Simulation summary

Al2O3/As-terminated In0.5Ga0.5As(001), O on As's site with added H (charge +2; 3.0 Å into the In0.5Ga0.5As from the interface; nearest its centre are H at 0.5 Å, O at 0.5 Å and Ga at 2.1 Å) in a stack by PBEsol on HSE06 geometries (remark: atoms' shifts narrowly missed their lab check; one small model of the interface; the alloy is an ordered stand-in) => initial-state As 3d binding-energy shift caused by the defect (one atom 4.5 Å from the defect's centre) 0.33 eV, initial-state As 3d binding-energy shift caused by the defect (one atom 4.6 Å from the defect's centre) 0.45 eV, initial-state As 3d binding-energy shift caused by the defect (one atom 4.7 Å from the defect's centre) 0.43 eV